SnSi2CGe2 in #44 was studied in PET-OMat-S (machine-learned potential), where its volume equals 19.7 Å³ per atom.
Within SevenNet-l3i5 (machine-learned potential), Cd3ZnMgO5 in #8 is found to have a formation energy of -1.39 eV per atom.
A Ni substitutional on Zn (Ni_Zn) (site 1 of 2) in Zn2CdMg3O6 in #156 (1-in-6 replacement) was studied in PBE, where its lattice constant a equals 3.343 Å, its lattice constant c equals 16.06 Å, its mean distance from the doped site to its 4 nearest neighbours equals 1.988 Å and its change in volume per atom equals -0.184 %.
A Ge substitutional on P (Ge_P) in Y2PCl3 in #123 (1-in-4 replacement) was studied in MACE-MPA-0 (machine-learned potential), where its substitution energy equals 1.61 eV.
Within r2SCAN, β1-AlCu3 is found to have a density of states within about 0.2 eV of the Fermi level of 0.265 states/eV per atom and a mean Fermi velocity of 12.04 10⁵ m/s.
The (11-20) surface of InAg in #187 (d_slab = 7.9 Å) was studied in PET-MAD-S 1.6 (machine-learned potential), where its surface energy equals 0.54 J/m².
Within optB88-vdW, a slab model of the (0001) surface of SnFe3 (≈8-Å-thick layer) is found to have a theoretical band gap of 0.00 eV.
Within r2SCAN, a Si substitutional on N (Si_N) in actinium nitride (AcN) in #186 (16.7% Si-doped) is found to have a lattice constant a of 4.369 Å, a lattice constant c of 6.535 Å, a mean distance from the doped site to its 4 nearest neighbours of 3.009 Å and a change in volume per atom of 8.214 %.